According to PBEsol, MgZnO2 (P4/mmm) has a density of 4.734 g/cm³, a mean distance to the nearest neighbour of 2.047 Å, a lattice constant a of 3.855 Å, a lattice constant c of 2.872 Å and a mean distance from the Zn site to its 4 nearest neighbours of 1.928 Å.
According to HSE06, a free-standing 2D crystal of GeSSe (remark: doubtful) has an ionization potential of 6.55 eV.
At the LDA level, orthorhombic HfTi3O8 (C222) (+2.25% uniaxial strain along [100], other dimensions held) (remark: doubtful) shows a hole mass (harmonic mean over directions) of 2.225 m_e.
According to PBE, rhombohedral Hg2Zn5S6Se (R3m) (-2.25% biaxial strain in the (0001) plane) has a lattice constant a of 3.875 Å, a lattice constant c of 70.25 Å, a density of 5.449 g/cm³, a mean distance to the nearest neighbour of 2.385 Å, a shortest distance from Hg to its first shell of neighbours of 2.520 Å and a longest distance from Hg to its first shell of neighbours of 2.638 Å.
At the r2SCAN level, TiCr3O6 (R3) (remark: doubtful) shows an energy of formation of -2.57 eV per atom.
At the MACE-MPA-0 (machine-learned potential) level, Hg3S2Te (I4/mmm) (remark: without LO-TO splitting) shows a top optical phonon of 204 cm⁻¹.
According to PBEsol, InAl3P2As2 (Pmm2) (-1.5% biaxial strain in the (010) plane) has a volume of 22.4 Å³ per atom.
According to PBEsol, cubic InMo3 (Fm-3m) has a volume of 16.4 Å³ per atom.
Experiment gives unstrained FeS2 (Pa-3) an electronic permittivity of 21.32 (infrared reflectivity oscillator fit) and a refractive index of 3.07. At the LDA level, marcasite FeS2 (Pnnm) (+2% biaxial strain in the (001) plane) (remark: doubtful) shows a mean electronic relative permittivity of 21.94 and a long-wavelength refractive index (mean over directions) of 4.684.
According to PET-OMat-S (machine-learned potential), trigonal Co7Cu3 (P3m1) has a shear modulus (Hill average) of 74.57 GPa, a Young's modulus (Hill average) of 195.3 GPa, an elastic constant C11 of 293.7 GPa, an elastic constant C12 of 139.4 GPa, an elastic constant C13 of 90.23 GPa and an elastic constant C33 of 310.3 GPa.
According to PBE+D3(BJ), monoclinic W3SnSe5Te3 (Pm) has a shortest distance from W to its first shell of neighbours of 2.519 Å and a longest distance from W to its first shell of neighbours of 2.762 Å.
According to PBE, a free-standing 2D crystal of WTe2 (+2% uniaxial strain in its plane, at right angles to a shortest lattice vector) has a density of states within about 0.2 eV of the Fermi level of 0.188 states/eV per atom, an energy relative to the unstrained cell of 4.684 meV/atom and a uniaxial stress, positive in tension of 2.051 N/m.